Simulation summary

We ran PBEsol on Li2HgSiSe4 [I-42m] and found that its bulk modulus is 38 GPa. We ran r2SCAN on CuAgZnBr4 [P222] and found that its hole mass (harmonic mean over directions) is 1.373 m_e, its shear modulus (Hill average) is 6.21 GPa, its Young's modulus (Hill average) is 17.01 GPa, its highest zone-centre vibration of the computed cell is 206.3 cm⁻¹, its energy of mixing from Cu2ZnBr4 and Ag2ZnBr4 in the P-42m structure is 3.822 meV/atom and its Poisson's ratio (Hill average) is 0.370. When a (11-20) slab of SrPbSe2 [R-3m] (4.4 Å thin film) is calculated with MS0 (remark: doubtful: it includes the strain energy of another functional's geometry), the surface energy is 0.37 J/m². We ran HSE06 on neutral V_{Ca} in CaCu4In [F-43m] (supercell size: 24 atoms) and found that its density of states within about 0.4 eV of the Fermi level is 0.376 states/eV per atom. When HgGa4As4S [R3m] is calculated with HSE06, the calculated band gap is 1.15 eV. We ran HSE06+D3(BJ) on I_{Se} (site 2 of 4) in TiMo3Se8 [P-6m2] (1/24 substitution) (remark: doubtful: it includes the strain energy of another functional's geometry) and found that its substitution energy is 1.44 eV. We ran PET-OMat-S+D3(BJ) (machine-learned potential) on a neutral Ga interstitial in ScGaO3 [R3] (40-atom cell, from the pure elements) and found that its defect formation energy is 2.67 eV. We ran optB88-vdW on BaNiO3 [P6_3mc] and found that its calculated band gap is 1.17 eV. When MnAl2Ga [P4_2/mnm] is calculated with MACE-MPA-0 (machine-learned potential), the shear modulus (Hill average) is 53.27 GPa, the Young's modulus (Hill average) is 134.9 GPa, the elastic constant C11 is 147.0 GPa, the elastic constant C12 is 61.98 GPa, the elastic constant C13 is 76.40 GPa and the elastic constant C33 is 143.2 GPa. We ran HSE06 on neutral O_{i} in Mg2YPd3 [P4/mmm] (24-atom supercell, referenced to the pure elements) (remark: doubtful: it includes the strain energy of another functional's geometry) and found that its defect formation energy is -4.00 eV. When a neutral Zr vacancy in a sheet of ZrSnS4 (36-atom cell) is calculated with HSE06, the height between the outermost atoms is 3.246 Å, the mean outward shift of the defect site's first shell of neighbours is -0.315 Å and the largest shift of a host atom is 2.039 Å. When Mo_{Co} in fluorite-type CoSi2 [Fm-3m] (1/8 substitution) is calculated with HSEsol, the density of states within about 0.4 eV of the Fermi level is 0.177 states/eV per atom.